DFT results

α-AlF3(01-12) with one extra AlF3 formula unit, added Al atom (originally bonded to 5 F) carrying 2 acnac (the surface has 2 F fewer; acnac = 4-iminopent-2-en-2-olate), 1.92 nm² supercell by r2SCAN+rVV10 => Bader charge q of the aluminum atom 2.61 e, total net charge on the ligands (Bader) -1.60 e, outward shift of the Al atom 0.70 Å, shortest bond length between the Al atom and the surface 1.80 Å, no. of Al-surface bonds left 2